Computed values

formula; space group; method; ΔEf [eV/atom]
Al7Be2CsO18V2; R-3m; r²SCAN; -3.01
BaBiO3; P-1; PBEsol; -1.85
Ca2NiSi3; Pmmn; r²SCAN; -0.59
CLu2Y; P3m1; r²SCAN+D4; -0.35
Rb2In4Se7; P31c; r²SCAN+rVV10; -0.89
K2Ni2Ti2O7; P-31m; r²SCAN+U; -2.31
SrAl2ThO6; Fm-3m; r²SCAN; -3.51
GeSbTa; P4/nmm; r²SCAN; -0.21
La5Nd2O10; P63/mmc; r²SCAN; -3.55
BiO3Y; R-3; r²SCAN; -2.49
Ni2PbV; Pmmn; r²SCAN; 0.02
CrInO3; R-3; r²SCAN; -2.09
Bi7O48PtSc7SnSr16; P-1; r²SCANh; -2.60
LuN8Sc5W; Immm; r²SCAN; -1.77
Cs2F14Mg4Si; C2/m; r²SCAN; -3.63
Cd2Rh2O7; Fd-3m; r²SCAN; -0.95
AsCdLi3Se; R-3m; r²SCAN+rVV10; -0.97
Bi6RuO12; P-1; r²SCAN; -1.21
Li2SrBr4; P4122; r²SCAN; -2.00
AsNa4Nb2O12Sb; C2; r²SCAN; -2.14
FeNi12O13; R-3; r²SCAN+U; -1.25
In2Sb4SnZn; I-42m; r²SCAN+rVV10; -0.14
zircon-type O4TmV; -; r²SCAN; -3.33
AlTe; R-3m; vdW-DF-cx; -0.33